First-principles data

| Crystal | Space group | Case | observed | Functional | Remark | Result |
|---|---|---|---|---|---|---|
| Fe₄Co | R3̄m | - | - | r2SCAN | - | density of states within about 0.2 eV of the Fermi level 0.426 states/eV per atom; spin polarisation near the Fermi level -37.98 %; largest spin moment on one atom 2.791 μB |
| ordered Mg₁.₅Zn₁.₅WN₄ | Pm | -1.5% isotropic strain within the (001) plane | - | SevenNet-l3i5 (machine-learned potential) | - | volume 12.8 Å³/atom |
| cooperite (platinum monosulfide) | - | -0.75% isotropic strain within the (001) plane | unstrained PtS (P42/mmc): optical gap 0.8 eV (300 K, direct) | GW (G0W0 from PBE) | - | calculated band gap 1.19 eV |
| ordered MoSe₀.₅Te₁.₅ | P3m1 | uniaxial strain ε = -1% along [0001] | - | rVV10 | - | lattice constant a 3.540 Å; lattice constant c 13.81 Å; density 7.242 g/cm³; mean distance to the nearest neighbour 2.704 Å; shortest distance from Se to its first shell of neighbours 2.601 Å; longest distance from Se to its first shell of neighbours 2.601 Å |
| MgNiO₂ | P3̄m1 | - | - | rigid-ion Morse (force field) | - | transverse speed of sound in a polycrystal 4.602 km/s; elastic Debye temperature 721.9 K |
| ordered GaP₀.₅As₀.₅ | Cmm2 | -3% strain along [100], no Poisson relaxation | - | PBEsol | - | mean electron effective mass 0.17 m_e |
| LuIn₂GaO₆ | R3 | - | - | PBEsol | - | calculated smallest direct gap 2.290 eV |
| Cd₂MnZnTe₄ | Cm | uniaxial strain ε = +3% along [100] | - | PBEsol | - | lattice constant a 15.23 Å; lattice constant b 4.450 Å; lattice constant c 7.670 Å; density 5.566 g/cm³; mean distance to the nearest neighbour 2.706 Å; shortest distance from Mn to its first shell of neighbours 2.693 Å |
| TiSiC₂ | R3m | uniaxial strain ε = +2% along [0001] | - | GW (G0W0 from PBE) | - | calculated smallest direct gap 1.846 eV |
| Sn₂CTe₂ | I4/mmm | - | - | rev-vdW-DF2 | - | formation energy 0.58 eV/atom |
| boron subphosphide | R3̄m | at 3 GPa | - | PBE | - | calculated smallest direct gap 2.528 eV |
| Na₄Li₂Co₃O₆ | C2/c | - | - | r2SCAN | - | largest spin moment on one atom 2.520 μB |
| WSiGe | P3₂12 | - | - | PBE0 | doubtful: the run may have ended in a false, metastable or unconverged electronic or spin state | calculated band gap 0.00 eV |
| Cu₃TaAs₂I₂ | Cmm2 | -1.5% isotropic strain within the (010) plane | - | PBEsol | - | hole mass (harmonic mean over directions) 0.410 m_e; energy relative to the unstrained cell 2.957 meV/atom; mean in-plane stress, positive in tension -1.293 GPa |
| ZrGe₃O₈ | C222 | (100) in-plane biaxial strain of -3%, no out-of-plane cell relaxation | - | PBEsol | - | mean electron effective mass 0.43 m_e |
| Cd₄ZnHgTe₆ | Pm | uniaxial strain ε = +1.5% along [010] | - | r2SCAN | - | mean electron effective mass 0.07 m_e |
| Ba₂Zr₂N₃F₃ | P4mm | - | - | PET-MAD-S 1.6 (machine-learned potential) | - | formation energy -2.48 eV/atom |
| Ga₂AlAs₃ | P3m1 | - | - | PBEsol | - | mean electron effective mass 0.05 m_e |
| KTaO3 | Pm-3m | - | band gap 3.4 eV | HSE06 | - | calculated band gap 3.43 eV |
| ordered Mg₀.₅Zn₀.₅Pt₃O₄ | Pm3̄ | - | - | MACE-MPA-0 (machine-learned potential) | - | shear modulus (Hill average) 42.68 GPa; Young's modulus (Hill average) 119.3 GPa; elastic constant C11 262.5 GPa; elastic constant C12 159.6 GPa; elastic constant C44 37.67 GPa |
| BaLaCu2O6 | P4/mmm | - | - | SevenNet-0 (machine-learned potential) | - | lowest optical phonon at the zone centre (negative if imaginary) 76.27 cm⁻¹ |
| L11 CuPt | R3̄m | - | - | PBEsol | - | volume 13.4 Å³/atom |
| MoReS₃Se | - | free-standing 2D crystal, ε = +1.5% along the shortest lattice translation, zero transverse strain | - | PBE | - | density of states within about 0.2 eV of the Fermi level 0.518 states/eV per atom |
| VWN₂ | Imm2 | uniaxial strain ε = -1% along [100] | - | PET-MAD-S 1.6 (machine-learned potential) | - | volume 9.3 Å³/atom |